{"formula": "BaRhInSn", "sg": "R3m, No. 160", "xc": "AM05", "cell volume per atom [Å^3/atom]": 27.6}
{"formula": "MnSn4", "sg": "Fmmm, No. 69", "xc": "r2SCAN", "average DOS within approximately ±0.4 eV of the Fermi level [states/eV per atom]": 0.477, "modulus of rigidity (Hill average) [GPa]": 25.93, "Young's modulus (Voigt–Reuss–Hill average) [GPa]": 66.91, "maximum site-projected spin moment [μ_B]": 3.567, "ν_VRH": 0.290, "longitudinal wave speed cL in a polycrystal [km/s]": 3.555}
{"formula": "WAu", "sg": "Cmme, No. 67", "case": "on the lattice of NbAu", "xc": "r2SCAN", "remark": "without LO-TO splitting", "highest Γ-point phonon frequency [cm-1]": 153}
{"formula": "CdY2SiO6", "sg": "R-3, No. 148", "case": "on the lattice of CdLa2SiO6", "xc": "sX-LDA", "calculated band gap [eV]": 4.44}
{"formula": "SrCaSeTe", "sg": "R3m, No. 160", "xc": "PBEsol", "remark": "without LO-TO splitting", "highest Γ-point phonon frequency [cm-1]": 208}
{"formula": "B6N5P", "sg": "Pmm2", "xc": "LDA", "calculated Eg^dir [eV]": 0.368}
{"formula": "TaNbSi2C4", "sg": "P3m1, No. 156", "xc": "PET-OMat-S (machine-learned potential)", "modulus of rigidity (Hill average) [GPa]": 80.77, "Young's modulus (Voigt–Reuss–Hill average) [GPa]": 211.8, "stiffness matrix element C11 [GPa]": 335.4, "stiffness matrix element C12 [GPa]": 125.5, "stiffness matrix element C13 [GPa]": 87.11, "stiffness matrix element C33 [GPa]": 412.6}
{"formula": "RbAuSeS", "sg": "Pmc21", "xc": "PBEsol", "cell volume per atom [Å^3/atom]": 27.5}